Simulation summary

compound  symmetry  functional  remark  formation energy [eV/atom]  experimental value
tetragonal BaZnAl3  I4mm  PET-OMat-S (machine-learned potential)  -  -0.26  -
orthorhombic Zn3SeTe2  Imm2  MS2  doubtful: it includes the strain energy of another functional's geometry  -0.47  -
rhombohedral Pb4S3Te  R3m  GGA-PBEsol  -  -0.32  -
orthorhombic Sc4CSe3  Cmmm  r²SCAN  -  -1.64  -
tetragonal Li3Ag3In2Al4Se12  I-4  GGA-PBEsol  -  -0.75  -
tetragonal Sc4Zr2Bi2ON  I4/mmm  HSE  -  -1.11  -
cubic PtAlGe  F-43m  PBEsol+SOC  -  -0.65  -
Mg2PtSn  P63/mmc  GGA-PBEsol  -  -0.58  -
orthorhombic Li2SiS3  Cmc21  r²SCAN  -  -1.23  -
tetragonal Ca4CuZn  P4/mmm  DFT-LDA  -  -0.09  -
tetragonal LaNiAl3  I4mm  r²SCAN  -  -0.57  -
Hf4InC2As  P-6m2  GGA-PBEsol  -  -0.90  -
Mg2Pb3  R-3m  HSE  -  -0.03  -
orthorhombic TaWB  Cmcm  r2SCAN+SOC  -  -0.59  -
AgMn2GaTe4  I-42m  HSE  not the ground state  -0.56  -
orthorhombic NbTaW2Si2  Fmm2  PET-OMat-S (machine-learned potential)  -  -0.36  -
rhombohedral LaHfN2  R-3m  HSE  -  -1.64  -
monoclinic In2GaAsPSb  Cm  PET-MAD-S 1.6 (machine-learned potential)  -  -0.31  -
tetragonal TiRh2Al  P4/mmm  PET-MAD-S 1.6 (machine-learned potential)  doubtful: it relaxed to a cell whose proportions differ from the given one's by over 8%  -1.00  -
hexagonal MgAg3B  P63/mmc  HSE  doubtful: it includes the strain energy of another functional's geometry  0.30  -
orthorhombic Cu2GeSe3  -  r2SCAN+SOC  doubtful: it includes the strain energy of another functional's geometry  -0.29  formation enthalpy -173.9 kJ/mol (298 K, EMF)
D019 MoIr3  -  r2SCAN+rVV10  -  -0.35  -
trigonal Ca3As2  P-3m1  WC  -  -1.24  -
rhombohedral Ga3B2NAs4  R3m  optB86b-vdW  doubtful: it includes the strain energy of another functional's geometry  0.01  -